Calculated properties

According to r²SCAN, Ru segregated to the coincidence interface between Mo(110) and Si-terminated 3C-SiC(111) (energetically preferred site, 0.84 nm² of interface per solute atom, 6:5 surface cells matched at 19.5°, mismatch strain of 2.3% and 0.2% taken up by SiC) (remark: an idealized interface, with no sites tried inside the SiC) has a shortest Ru-Mo distance from the solute of 2.40 Å, a shortest Ru-Si distance from the solute of 2.49 Å, a shortest Ru-C distance from the solute of 2.53 Å, a Ru solute charge from Bader analysis of -0.59 e, a local magnetic moment of the Ru solute from Hirshfeld analysis of 0.00 μB and a Voronoi volume V<sub>V</sub> of solute Ru of 16.3 Å3.